Q: What does r2SCAN+rVV10 give for P-3m1 PtSe2(0001) on Fm-3m K2S(111) (remark: this method failed a lab check: work of separation)?
A: The ideal work of separation is 0.284 J m-2.

Task: estimate the r2SCAN+rVV10 with HSE06 band edges result for BaAgP(10-10)/DyNiSb(100) (remark: 4f levels left out).
Answer: valence-band edge of BaAgP above that of DyNiSb 0.0395 eV and conduction-band edge of BaAgP above that of DyNiSb 0.343 eV

Task: estimate the r2SCAN+rVV10 with HSE06 band edges result for ZnO(11-20)/MgTiO3(01-12).
Answer: valence-band edge of ZnO above that of MgTiO3 0.666 eV and conduction-band edge of ZnO above that of MgTiO3 -2.08 eV

Q: What does r2SCAN+rVV10 give for TlCl(110)/HfSiO4(101)?
A: The ideal work of separation is 1.20 J m-2, the minimum distance across the interface d_min is 2.48 angstrom and the interface dipole Δ is 0.0343 eV.

Q: What does r2SCAN+rVV10 with HSE06 band edges give for Cr(110) on La2SiO5(−101) (X1 oxyorthosilicate structure)?
A: The n-SBH is 2.05 eV.

Task: estimate the HSE06 + SOC result for Al0.75Ga0.25N/In0.25Al0.75N, pseudomorphic on In0.25Al0.75N(0001).
Answer: calculated energy gap of Al0.75Ga0.25N 4.36 eV

Q: What does r2SCAN+rVV10 give for BaNb7O9(001)/Au(100)?
A: The ideal work of separation is 1.39 J m-2, the minimum distance across the interface d_min is 2.79 angstrom and the ΔΦ (BaNb7O9 relative to Au) is -2.38 eV.

Q: What does r2SCAN+rVV10 give for 1L-HfS2/Zn(10-10)?
A: The vacuum-level shift ΔE_vac upon sheet adsorption is 0.697 eV.